Calculated properties

When the AlGaIn2Te4 (100) surface [I-42m] (film 8.3 angstroms in thickness) is calculated with N12 (remark: doubtful: it includes the strain energy of another functional's geometry), the surface energy is 0.09 J m⁻².